Computed values

WRu8 (space group I4/mmm)
functional: BEEF-vdW
formation enthalpy: 0.08 eV atom⁻¹